Simulation summary

compound, symmetry, functional, remark, result
trigonal U2CaRa3O9, #164, HSE, -, maximum absolute local magnetic moment on U (atomic-sphere integration) 0.86 Bohr magnetons
orthorhombic YbPrSe3, #63, HSE, 4f moments left out, maximum absolute local magnetic moment on Yb (atomic-sphere integration) 0.95 Bohr magnetons